Simulation summary

1. Ba3Pt2AuAs3 in R32: DFT-LDA (remark: doubtful: it includes the strain energy of another functional's geometry) formation energy referenced to the P-6m2 phases of BaAuAs and BaPtAs -6.624 meV per atom